Compound, Space group, System, Theory, Remark, Result, measured
ordered Si0.25Ge0.75, P-6m2, -, DFT (PBEsol), -, D_calc 4.608 g/cm3; mean nearest-neighbour distance 2.418 Å; lattice constant a 3.965 Å; unit-cell parameter c 13.02 Å; average distance from the Si site to its 4 nearest neighbors 2.410 Å, -
FePtNi2, P-3m1, -, DFT (PBE), -, D_calc 12.10 g/cm3; mean nearest-neighbour distance 2.522 Å; lattice constant a 2.649 Å; unit-cell parameter c 8.320 Å; average distance from the Pt site to its 12 nearest neighbors 2.667 Å, -
LuNaSSe, I4_1md, -, r2SCAN meta-GGA, -, D_calc 5.692 g/cm3; mean nearest-neighbour distance 2.719 Å; lattice constant a 5.580 Å; unit-cell parameter c 11.58 Å; average distance from the Na site to its 5 nearest neighbors 2.832 Å, -
Hf2MoO8Ti, P2, -, DFT (PBEsol), -, D_calc 6.762 g/cm3; mean nearest-neighbour distance 1.986 Å; lattice constant a 5.548 Å; lattice constant b 5.548 Å; unit-cell parameter c 5.728 Å; β (conventional cell) 118.9 °, -
KO6SeTe, Imma, -, DFT (PBE), -, D_calc 4.379 g/cm3; mean nearest-neighbour distance 2.054 Å; lattice constant a 7.061 Å; lattice constant b 7.245 Å; unit-cell parameter c 10.13 Å; average distance from the K site to its 6 nearest neighbors 3.054 Å, -
zinc-blende indium monoantimonide, F-43m, -, DFT (PBE), -, D_calc 5.376 g/cm3; mean nearest-neighbour distance 2.874 Å; lattice constant a 6.636 Å; average distance from the In site to its 4 nearest neighbors 2.874 Å, "density = 5780 kg/m³ (zincblende, 298 K), a = 6.45 Å"
MnZn3, R-3m, -, DFT (PBE), not the ground state, D_calc 7.331 g/cm3; mean nearest-neighbour distance 2.666 Å; lattice constant a 2.714 Å; unit-cell parameter c 26.75 Å; shortest Zn–X distance (X any atom) 2.650 Å, -
Hf2O8SiZr, C222, -, r2SCAN meta-GGA, -, D_calc 6.689 g/cm3; mean nearest-neighbour distance 1.911 Å; lattice constant a 5.451 Å; lattice constant b 10.03 Å; unit-cell parameter c 5.488 Å; average distance from the Si site to its 6 nearest neighbors 1.830 Å, -
As4Cu3Mg3, P-43m, +2% (001) biaxial strain, DFT (PBE), -, D_calc 4.500 g/cm3; mean nearest-neighbour distance 2.538 Å; shortest bond length from Mg to its first coordination sphere 2.699 Å; longest Mg–X distance (X = first-shell neighbor) 3.005 Å; strain perpendicular to the (001) plane -2.343 %, -
CsCl-type iron monoaluminide, -, "ε_[001] = -1%, uniaxial", DFT (PBEsol), -, D_calc 5.986 g/cm3; mean nearest-neighbour distance 2.462 Å; shortest bond length from Al to its first coordination sphere 2.462 Å; longest Al–X distance (X = first-shell neighbor) 2.462 Å; average transverse strain 0.341 %, unstrained FeAl (Pm-3m): density = 5.56 g/cm³
zinc-blende copper monochloride, F-43m, "ε_[001] = -2%, uniaxial", DFT (PBEsol), -, D_calc 4.439 g/cm3; mean nearest-neighbour distance 2.292 Å; shortest bond length from Cl to its first coordination sphere 2.292 Å; longest Cl–X distance (X = first-shell neighbor) 2.292 Å; average transverse strain 0.900 %, "unstrained CuCl (sphalerite, F-43m): density = 4.139 g/cm³ (298 K, X-ray density)"
beta-tritin tetranitride, -, -, r2SCAN meta-GGA, -, D_calc 5.859 g/cm3; mean nearest-neighbour distance 2.032 Å; lattice constant a 8.857 Å; unit-cell parameter c 3.439 Å; average distance from the Sn site to its 4 nearest neighbors 2.041 Å, "Sn3N4 (γ, spinel, Fd-3m): density = 7.42 g/cm³"